C7H5Br2NO2 (No. 2), external pressure of 1.5 GPa by HSE06+D3 → longest distance from N to its first shell of neighbours 1.365 Å, change in volume -10.19 %
Sc2Y2GaN5 (No. 166) by PET-OMat-S (machine-learned potential) → bulk modulus 172 GPa
α-Cr, (001) biaxial strain, ε = -1% by TPSS → density of states within about 0.2 eV of the Fermi level 0.674 states/eV per atom, mean Fermi velocity 5.470 10⁵ m/s, energy relative to the unstrained cell 4.365 meV/atom, mean in-plane stress, positive in tension -6.215 GPa
Al3Sb2Se (Immm) by PET-OMAD-S (machine-learned potential) → lowest optical phonon at the zone centre (negative if imaginary) -82.92 cm⁻¹
NiAgGa4 (No. 123), uniaxial strain ε = -2% along [001] by DFT-r2SCAN (remark: doubtful) → energy relative to the unstrained cell 0.982 meV/atom
Ni3C (P6322), +2.25% biaxial strain in the (10-10) plane, other dimensions held by DFT-HSE06 → density of states within about 0.2 eV of the Fermi level 0.386 states/eV per atom, energy relative to the unstrained cell 13.44 meV/atom, mean in-plane stress, positive in tension 9.629 GPa
C8H6ClN (No. 2) by rVV10 → volume 11.0 Å³/atom
NbMo2C2 (No. 166) by DFT-PBEsol → lowest optical phonon at the zone centre (negative if imaginary) 115.3 cm⁻¹
V2Ni (I4/mmm) by DFT-PBEsol (remark: doubtful: the cell is unstable against strain in DFT) → elastic constant C11 233.7 GPa, elastic constant C12 249.5 GPa, elastic constant C13 164.0 GPa, elastic constant C33 293.1 GPa, elastic constant C44 51.17 GPa
C5H5ClIN (No. 11), uniaxial strain ε = -2.25% along [001] by rVV10 → energy relative to the unstrained cell 0.361 meV/atom, uniaxial stress, positive in tension -0.370 GPa
C28H15N5 (No. 2), external pressure of 2 GPa by HSE06+D3(BJ) (remark: doubtful: the cell isn't fully relaxed) → calculated smallest direct gap 0.432 eV
Ti2PtSe6 (No. 12), external pressure of 1.5 GPa by HSE06+D3(BJ) → volume 20.2 Å³/atom
La3Al2In4 (No. 12) by DFT-HSE06 → energy of formation -0.61 eV/atom
Pb2Zn5SeTe6 (R3m) by DFT-PBEsol → energy of formation -0.22 eV/atom
CV2 (No. 164) by DFT-r2SCAN → lattice constant a 2.877 Å, lattice constant c 4.502 Å, density 5.861 g/cm³, mean distance to the nearest neighbour 2.017 Å; vs observed: a = 2.906, c = 4.597 Å (Mo2C type, pseudohexagonal), density 5.75 g/cm³ (Mo2C type, x-ray)
Ca2Au6In (No. 225) by MS2 → density of states within about 0.2 eV of the Fermi level 0.267 states/eV per atom
Cs4PtO4 (No. 12), (001) biaxial strain, ε∥ = +3%, ε⊥ = 0 by OFR2 → density of states within about 0.2 eV of the Fermi level 1.417 states/eV per atom
Mg2Cd3AgCu2 (No. 21) by DFT-PBEsol → volume 16.9 Å³/atom
Al4B2N2As3P (P1), at 15 GPa by DFT-HSE06 → calculated smallest direct gap 0.654 eV, median energy of the optical transitions 6.285 eV
TaW3Se8 (P-6m2), +2% uniaxial strain along [11-20] by DFT (LDA) → density of states within about 0.4 eV of the Fermi level 0.201 states/eV per atom
Ru5NiAl6 (No. 65) by DFT-PBEsol → energy of formation -0.65 eV/atom
Cs2Cu2ZrTe4 (No. 1) by DFT-r2SCAN (remark: doubtful) → hole mass (harmonic mean over directions) 0.621 m_e
Al6AsP5 (No. 8), uniaxial strain ε = +2% along [001] by HSE06@PBE → calculated band gap 2.15 eV
W2MoS2Se2Te2 (No. 156) by r2SCAN+D3(BJ) → median energy of the optical transitions 3.763 eV
rocksalt AgCl (No. 225) by vdW-DF2 → shear modulus (Hill average) 9.54 GPa, Young's modulus (Hill average) 26.88 GPa, elastic constant C11 71.36 GPa, elastic constant C12 37.40 GPa, elastic constant C44 6.36 GPa; vs observed: shear modulus 7.1 GPa, Young's modulus 20 GPa, C11 60.1 GPa (single crystal, 293 K, ultrasonic), C12 37.65 GPa (single crystal, 230 K), C44 6.2 GPa (295 K)
C7H8Se (No. 4), external pressure of 0.5 GPa by rVV10 (remark: without LO-TO splitting) → top optical phonon 3127 cm-1
CaIrO3 (No. 182), external pressure of 2 GPa by DFT-HSE06 → density of states within about 0.2 eV of the Fermi level 0.376 states/eV per atom
FeCr2S4 (Fd-3m) by DFT-PBEsol → net moment 0.29 μB/atom; vs observed: saturation moment per atom 0.214 μB (spinel)
Ag2HgSiS3Te (Cm), +2% biaxial strain in the (010) plane, other dimensions held by DFT-r2SCAN → energy relative to the unstrained cell 6.933 meV/atom, mean in-plane stress, positive in tension 2.262 GPa
Mg12Zn2In3Ga (No. 174), (10-10) biaxial strain, ε = +3% by DFT-r2SCAN → volume 21.7 Å³/atom
SiF4 (No. 217) by rVV10 → calculated smallest direct gap 8.112 eV
C6H4ClNO2 (No. 2) by HSE06+D3 (remark: doubtful) → hole mass (harmonic mean over directions) 4.460 m_e